DFT results

We ran LDA (VWN) on LiRhSe2 [P-3m1] (remark: doubtful) and found that its mean electron mass is 0.25 electron masses. When cubic VCaO3 is calculated with PBEsol+DMFT, the largest lasting moment of a d shell in the paramagnet is 0.366 μB, the largest instantaneous moment of a d shell is 1.571 μB and the mass enhancement of the quasiparticles is 1.593.